First-principles data

RPBE on r²SCAN geometries run on Sb at an Cu site in a-Cu50Zr50, site average (remark: not checked against measurements; a learned potential made the glass; only 1 site gave a value; sites were chosen for an easy hop of the host's atom) finished: activation barrier for a jump into an adjacent vacant Cu site = 1.79 eV